compound; symmetry; case; theory; remark; result; measured
LaNiSbO6; P312, trigonal; -; DFT (r2SCAN); -; volume 13.0 Å³/atom; -
Mg4NiO5; P6_3/mmc, hexagonal; -; r2SCAN+U; -; bulk modulus 174 GPa; -
La4O5Te; P-3m1; temperature: 300; Boltzmann equation in PET-MAD, on a structure that the potential relaxed and DFT didn't; -; "mean lattice thermal conductivity at 300 K by the Boltzmann equation in a learned potential 2.16 W/(m K); lattice thermal conductivity in its best direction at 300 K by the Boltzmann equation in a learned potential 2.19 W/(m K); lattice thermal conductivity in its worst direction at 300 K by the Boltzmann equation in a learned potential 2.12 W/(m K); ratio of the best direction's lattice thermal conductivity to the worst's at 300 K by the Boltzmann equation in a learned potential 1.03; mean lattice thermal conductivity with one isotope of each element at 300 K by the Boltzmann equation in a learned potential 2.17 W/(m K); mean width of the phonons, as a share of their frequency, at 300 K by the Boltzmann equation in a learned potential 4.05 %"; -
AgNbS2; R3m; -; hybrid DFT (HSE06); -; "computed least direct gap 1.41 eV; computed band gap with spin-orbit coupling 0.32 eV"; -
Ta2V3Si; P6_3/mmc, hexagonal; -; DFT (r2SCAN); -; net moment 0.00 μB/atom; -
Ta3W4B2; Cmmm, orthorhombic; -; DFT (r2SCAN); -; computed band gap 0.00 eV; -
Ag2MgGeTe4; I-42m, tetragonal; -; hybrid DFT (HSE06); -; computed band gap 0.81 eV; -
ZnTaNbO6; P2_12_12, orthorhombic; -; hybrid DFT (HSE06); -; static permittivity 23.0; -
Li3BeC2; Cm, monoclinic; -; vdW-DF-cx; -; net moment 0.00 μB/atom; -
Ag2In2SeS3; C2, monoclinic; -; DD-RSH-CAM with spin-orbit coupling; -; computed excess of the least direct gap over the band gap by DD-RSH-CAM 0.00 eV; -
TiTcN; P4/mmm; -; DFT (r2SCAN); -; net moment 0.00 μB/atom; -
DyFeB4; Pbam, orthorhombic; -; DFT (r2SCAN); -; "shear modulus 192 GPa; Young's modulus 437 GPa"; -
MnPdPt2O6; Cmmm, orthorhombic; temperature: 300, grain: 100; r2SCAN+U; -; "share of the heat-carrying phonons' scattering that is by four-phonon collisions at 300 K by the Boltzmann equation in r2SCAN+U 9.0 %; free path beyond which half of the heat is carried at 300 K by the Boltzmann equation in r2SCAN+U 148.7 nm"; -
Ga7GeAs3S4; R3m, rhombohedral; -; r2SCAN+rVV10; -; "density 4.51 g/cm³; energy above competing phases 43 meV/atom; cohesive energy 3.66 eV/atom"; -
Zr4Mo; C2/m, monoclinic; -; DFT (r2SCAN); -; "shear modulus 31 GPa; Young's modulus 84 GPa"; -
Zn3Ni13O16; P4/mmm, tetragonal; -; r2SCAN+U; -; volume 9.2 Å³/atom; -
HgTe6; C2, monoclinic; -; r2SCAN's bands fitted to HSE06's (with spin-orbit coupling); -; band gap of the bands used, in HSE06 with spin-orbit coupling 0.91 eV; -
NbO2I; Cm; -; r2SCAN+rVV10; -; "density 4.79 g/cm³; energy above competing phases 217 meV/atom; cohesive energy 5.50 eV/atom"; -
CaY3BiSe3; Pm-3m, cubic; -; r2SCAN+rVV10; -; "least plasma energy over polarisations 4.23 eV; ratio of the second-greatest to the greatest of the three principal plasma energies 1; share of sunlight that a flat surface absorbs 57 %; transmittance of daylight through a film 200 nm thick 9 %; plasmonic quality −ε1/ε2 at 555 nm 0.00; reflectance at 555 nm 14 %"; -
Ru2TiSn; P6_3/mmc, hexagonal; -; r2SCAN+rVV10; -; "free path beyond which half of the heat is carried at 300 K by the Boltzmann equation in r2SCAN 20.4 nm; share of the heat-carrying phonons' scattering that is by four-phonon collisions at 300 K by the Boltzmann equation in r2SCAN 8.3 %; rise in the lattice thermal conductivity in r2SCAN with dispersion forces at 300 K with one isotope of each element 1.2 %"; -
Ir4Si3As; Pm; (11-1) surface; DFT (r2SCAN); -; surface energy 1.89 J/m2; -
Hf3TaBe4Ge4; P-3m1, trigonal; -; DFT (r2SCAN); -; "shear modulus 109 GPa; Young's modulus 264 GPa"; -
HfRhCu2; I4/mmm, tetragonal; -; DFT (r2SCAN); -; computed band gap 0.00 eV; -
BaZrSb2O6; P-3m1, trigonal; -; r2SCANh; -; energy of formation -2.33 eV/atom; -
ZnPd3O7; Pnma, orthorhombic; temperature: 300; Boltzmann equation in r2SCAN; -; "mean lattice thermal conductivity at 300 K by the Boltzmann equation in r2SCAN 26.35 W/(m K); mean width of the phonons, as a share of their frequency, in r2SCAN at 300 K 0.6 %; share of the lattice thermal conductivity that is tunnelling between modes at 300 K by the Boltzmann equation in r2SCAN 2.00 %"; -
TlMgGa4O8; F-43m, cubic; -; DFT (r2SCAN); -; "density 6.63 g/cm³; energy above competing phases 127 meV/atom; cohesive energy 4.63 eV/atom; states at Fermi level 0.14 per eV per atom"; -
W2MoO7F2; C2/m; -; DFT-PBEsol; -; energy of formation -2.30 eV/atom; -
Lu2S3; R-3c; -; r2SCAN+rVV10; -; "density 6.33 g/cm³; energy above competing phases 14 meV/atom; cohesive energy 6.00 eV/atom"; density = 6.26 g/cm³ (rhombohedral, 298 K)
Li4CuAgSb2; P-4m2, tetragonal; -; r2SCAN+rVV10; -; "density 5.53 g/cm³; energy above competing phases 22 meV/atom; cohesive energy 2.90 eV/atom"; -
BaNd2PdO5; P4/mbm; -; DFT (r2SCAN); -; "lattice thermal conductivity along a at 300 K by the Boltzmann equation in r2SCAN 2.97 W/(m K); lattice thermal conductivity along b at 300 K by the Boltzmann equation in r2SCAN 2.97 W/(m K); lattice thermal conductivity along c at 300 K by the Boltzmann equation in r2SCAN 3.22 W/(m K); free path beyond which half of the heat is carried at 300 K by the Boltzmann equation in r2SCAN 11.4 nm; mean lattice thermal conductivity with one isotope of each element at 300 K by the Boltzmann equation in r2SCAN 3.09 W/(m K); share of the heat-carrying phonons' scattering that is by four-phonon collisions at 300 K by the Boltzmann equation in r2SCAN 10.4 %"; -
GdAlNb2O6; C2, monoclinic; (001) surface plane; DFT (r2SCAN); may be polar; surface energy 1.64 J/m2; -
potassium cuprate(III); Cmcm, orthorhombic; temperature: 300; r2SCAN+U; -; lattice thermal conductivity along c at 300 K by the Boltzmann equation in r2SCAN+U 13.20 W/(m K); -